HSE06 on r²SCAN+rVV10 geometries predicts that a (100)-oriented TiO₂/GeO₂ superlattice in the rutile structure (5 and 1 cation planes in turn, stress-free) (remark: not checked against measurements) has a total energy referenced to 0.833 rutile-phase TiO₂ plus 0.167 rutile-phase GeO₂ of 10.4 meV per formula unit.